Crystal, Space group, System, Theory, Remark, Result
substitutional C on the Se site of freestanding single-layer Janus MoSSe (2H phase), -, -, dielectric-dependent range-separated hybrid r2SCAN, a charge is only barely stable; such values missed their lab check, transition level ε(1+/0) measured from the VBM 0.08 eV; transition level ε(1+/0) measured down from the CBM 2.51 eV; position of the +1/0 defect transition level relative to E_vac -6.25 eV
beta-silicon nitride, P6_3/m, "O_N-P_Si, lowest formation energy configuration for each q", HSE06 hybrid DFT, the pair may not be bound; not checked against measurements, "transition level ε(2+/0) measured from the VBM 1.81 eV; pressure coefficient of ε(+2/0) − E_V 10 meV/GPa; pressure coefficient of the (+2/0) transition level relative to the conduction band, as depth below the CBM 4 meV/GPa"